## RuPtPdCu (F$\bar{4}$3m), in the FePtPdCu lattice
DFT (LDA) results
density of states N(E) averaged over approximately E$_F$ ± 0.2 eV: 1.435 states/eV per atom
mean Fermi speed: 2.171 10⁵ m/s
spin polarization near the Fermi level: -15.90 %
maximum local spin moment: 0.902 Bohr magnetons

## O (I4/mmm), P = 4 GPa, initial space group I4/mmm
r2SCAN+rVV10 results
density of states N(E) averaged over approximately E$_F$ ± 0.2 eV: 0.349 states/eV per atom
mean Fermi speed: 6.093 10⁵ m/s

## RuCo$_6$ (C2/m), (100) plane strained biaxially by +1%
DFT (r2SCAN) results
density of states N(E) averaged over approximately E$_F$ ± 0.2 eV: 0.681 states/eV per atom
spin polarization near the Fermi level: -55.41 %
maximum local spin moment: 1.904 Bohr magnetons

## CaIrO$_3$ (P6$_3$22), (0001) plane strained biaxially by +1.5%
DFT (r2SCAN) results
density of states N(E) averaged over approximately E$_F$ ± 0.2 eV: 0.546 states/eV per atom
average in-plane normal stress (+ tensile, − compressive): 2.620 GPa

## Co$_2$Mo$_2$Si$_3$Ge (P4mm)
hybrid DFT (HSE06) results
density of states N(E) averaged over approximately E$_F$ ± 0.2 eV: 0.499 states/eV per atom

## Ru$_5$RhPt$_2$ (P3m1), +2.25% uniaxial strain parallel to [11$\bar{2}$0]
DFT (r2SCAN) results
density of states N(E) averaged over approximately E$_F$ ± 0.2 eV: 1.009 states/eV per atom
ΔE vs. the undeformed cell: 8.173 meV atom⁻¹
uniaxial stress (tension positive): 8.132 GPa

## Ga$_2$Sb$_2$NP$_3$ (P3m1), in the Ga$_2$Al$_2$NP$_3$ lattice
hybrid DFT (HSE06) results
density of states N(E) averaged over approximately E$_F$ ± 0.2 eV: 0.216 states/eV per atom

## Fe$_3$Ni$_2$ (P$\bar{3}$m1)
DFT (LDA) results
density of states N(E) averaged over approximately E$_F$ ± 0.2 eV: 2.422 states/eV per atom
spin polarization near the Fermi level: -10.61 %
maximum local spin moment: 2.658 Bohr magnetons
measured: Fe0.6Ni0.4 (alloy, Fm-3m): ordered moment 2.44 μB (polycrystal, for Fe, 298 K, disordered, neutron scattering)

## cubic NbC
DFT (r2SCAN) results
density of states N(E) averaged over approximately E$_F$ ± 0.2 eV: 0.352 states/eV per atom
mean Fermi speed: 8.441 10⁵ m/s

## TaPd$_2$Cu (I4/mmm)
hybrid DFT (HSE06) results
density of states N(E) averaged over approximately E$_F$ ± 0.2 eV: 0.383 states/eV per atom
mean Fermi speed: 3.007 10⁵ m/s
arithmetic mean of the Voigt and Reuss shear moduli: 76.33 GPa
Young's modulus (Voigt–Reuss–Hill average): 204.6 GPa
C11: 255.6 GPa
C12: 206.1 GPa

## LiScNbCoCu$_2$Al$_3$ (Pm)
DFT (LDA) results
density of states N(E) averaged over approximately E$_F$ ± 0.2 eV: 0.768 states/eV per atom

## Mn$_2$Co$_4$AlGe (P4/mmm), +1.5% uniaxial strain parallel to [001]
DFT-PBEsol results
density of states N(E) averaged over approximately E$_F$ ± 0.2 eV: 0.409 states/eV per atom
spin polarization near the Fermi level: 93.85 %
maximum local spin moment: 2.725 Bohr magnetons
ΔE vs. the undeformed cell: 1.340 meV atom⁻¹
uniaxial stress (tension positive): 2.520 GPa

## TiTaFeNi (F$\bar{4}$3m)
BLYP results
density of states N(E) averaged over approximately E$_F$ ± 0.2 eV: 1.115 states/eV per atom
mean Fermi speed: 3.043 10⁵ m/s
spin polarization near the Fermi level: 13.29 %
maximum local spin moment: 0.776 Bohr magnetons

## CdCoF5 (Immm)
vdW-DF-cx results
density of states N(E) averaged over approximately E$_F$ ± 0.2 eV: 0.751 states/eV per atom
spin polarization near the Fermi level: -74.34 %
maximum local spin moment: 2.768 Bohr magnetons

## Ti2VNi3 (R-3m), +2% uniaxial strain along [1-100], other dimensions held
DFT (r2SCAN) results
density of states N(E) averaged over approximately E$_F$ ± 0.2 eV: 1.294 states/eV per atom
ΔE vs. the undeformed cell: 4.679 meV atom⁻¹
uniaxial stress (tension positive): 5.796 GPa

## Au$_4$AgGa (Cmmm)
HSE12 results
remark: doubtful: it relaxed to a cell whose proportions differ from the given one's by over 8%
density of states N(E) averaged over approximately E$_F$ ± 0.2 eV: 0.251 states/eV per atom